DFT results

clean RuAl(110) slab, C atom (in C8H10O2Ru; bonded to 2 H, C and Ru; one of 2 alike) of reacted tricarbonyl(2,3-dimethylbutadiene)ruthenium (split into C8H10O2Ru (on Al and Ru) and CO (on Ru)), θ = 1.00 nm⁻²
functional: r2SCAN+rVV10
remark: other products may be lower
r(C-H): 1.08 Å
C–C bond length: 1.41 Å
r(C-Ru): 2.20 Å
height h above the top non-H atom of the adsorbate-free slab: 4.1 Å